We ran r2SCAN on NaLaCd2O4 (space group I4/mmm) and found that its 2p orbital population per O atom (occupied states) is 5.1 and its occupied O 2p band center relative to the valence band maximum is -1.55 eV.

We ran r2SCAN on PdIrVO6 (space group P-31c) and found that its average Bader volume per Pd atom is 11.4 Å³, its average Bader volume per Ir atom is 11.6 Å³, its average Bader volume per V atom is 6.2 Å³ and its average Bader volume per O atom is 10.5 Å³.